Ti3Ru3AsP2 (space group Pnma, no. 62), (101) surface by r2SCAN+rVV10 => surface energy γ 2.3 J/m2
GeS2 (space group Pmc21, no. 26) by DD-r2SCANH with spin-orbit coupling => computed E_gap 2.8 eV [lab value: GeS2 (phase not stated): band gap 3.4 eV]
CuMoO4 (space group P21/c, no. 14) by r2SCAN+U => ρ_calc 3.85 g/cm³, E_compound − E_competing phases 56 meV per atom
Li2ZnAl2(CN2)5 (space group C222, no. 21), (501) surface by r²SCAN => E_vac − E_VBM 4.5 eV